Calculated properties

Q: What does r2SCAN+rVV10 give for I4Nb2SeTe3 (P1, no. 1)?
A: The enthalpy of formation is -0.53 eV/atom.

Task: estimate the r2SCAN+rVV10 result for As2BaBe2 (I4/mcm, no. 140).
Answer: enthalpy of formation -0.72 eV/atom

Experiment gives CaSiF6 (tetragonal) a formation enthalpy of -2824 kJ/mol (298.15 K).
Q: What does r²SCAN give for calcium fluorosilicate (CaSiF6) (Pn-3, no. 201)?
A: The enthalpy of formation is -3.77 eV/atom.

Q: What does r²SCAN give for AlCuN4Si2 (Pc, no. 7)?
A: The enthalpy of formation is -1.07 eV/atom.

Q: What does r²SCAN give for Cu3PdZn2 (C2, no. 5) (spin-restricted)?
A: The enthalpy of formation is -0.21 eV/atom.

Q: What does r²SCAN give for Pd3SiTe5 (P31m, no. 157)?
A: The enthalpy of formation is -0.23 eV/atom.

Task: estimate the r²SCAN result for BaAl2O(BO3)2 (R32).
Answer: enthalpy of formation -3.06 eV/atom

Task: estimate the HSE06 result for CsO2Sc (P6_3/mmc, no. 194).
Answer: enthalpy of formation -2.63 eV/atom

Task: estimate the r²SCAN result for In2KSe6Y3 (C2/m, no. 12).
Answer: enthalpy of formation -1.69 eV/atom

Q: What does r²SCAN give for Cl13NaPb3Sr3 (R3, no. 146)?
A: The enthalpy of formation is -2.09 eV/atom.

Task: estimate the HSE06 result for calcite-type indium borate.
Answer: enthalpy of formation -2.14 eV/atom

Q: What does r²SCAN give for C3Mo2W (R32, no. 155)?
A: The enthalpy of formation is -0.17 eV/atom.

Task: estimate the r2SCAN+rVV10 result for CuGa5Se4 (I-4, no. 82).
Answer: enthalpy of formation -0.33 eV/atom

Task: estimate the r²SCAN result for Cd2GaLiO4 (Pc, no. 7).
Answer: enthalpy of formation -1.69 eV/atom

Q: What does r2SCAN+rVV10 give for dizirconium carbide (Zr2C) (P-3m1, no. 164)?
A: The enthalpy of formation is -0.68 eV/atom.

Task: estimate the r²SCAN result for BaMgO2 (P3_121, no. 152).
Answer: enthalpy of formation -2.81 eV/atom

Task: estimate the r2SCAN+rVV10 result for MgRh2Si (Fm-3m, no. 225).
Answer: enthalpy of formation -0.80 eV/atom

Task: estimate the r²SCAN result for Ag2MgO4 (I4_1/amd, no. 141).
Answer: enthalpy of formation -0.80 eV/atom

Task: estimate the HSE06 result for Ce2Ho3O16Pa3 (P-4m2, no. 115).
Answer: enthalpy of formation -3.79 eV/atom

Q: What does r²SCAN give for ordered LiMg0.5Zn0.5As (I-42d, no. 122)?
A: The enthalpy of formation is -0.75 eV/atom.

Task: estimate the r²SCAN result for ordered Mg0.25Zn0.75AlBO4 (Pm, no. 6).
Answer: enthalpy of formation -2.70 eV/atom

Q: What does r²SCAN give for S2Sc (Immm, no. 71)?
A: The enthalpy of formation is -1.72 eV/atom.

Q: What does r2SCAN+rVV10 give for SrLaInSeS3 (Pnma)?
A: The enthalpy of formation is -1.88 eV/atom.

Task: estimate the HSE06 result for AgGaS5Zn3 (P1, no. 1).
Answer: enthalpy of formation -0.83 eV/atom

Task: estimate the r²SCAN result for Au2GeP3 (P2/c, no. 13).
Answer: enthalpy of formation -0.13 eV/atom

Task: estimate the r²SCAN result for Ni2O4Rh (Imma, no. 74).
Answer: enthalpy of formation -1.05 eV/atom

Q: What does r²SCAN give for Mg2OTe (P4/nmm, no. 129)?
A: The enthalpy of formation is -1.87 eV/atom.

Q: What does r²SCAN give for Al4Ni13Pd2Ta (P4/m, no. 83)?
A: The enthalpy of formation is -0.43 eV/atom.

Task: estimate the r2SCAN+rVV10 result for Br2Ga2HgS3 (Amm2, no. 38).
Answer: enthalpy of formation -0.71 eV/atom

Task: estimate the HSE06 result for BeF2H2O6SSr2 (C2, no. 5).
Answer: enthalpy of formation -2.45 eV/atom

Task: estimate the r²SCAN result for Y3BiO6 (P-1).
Answer: enthalpy of formation -3.15 eV/atom

Q: What does r²SCAN give for DyNiTl (P-62m, no. 189)?
A: The enthalpy of formation is -0.39 eV/atom.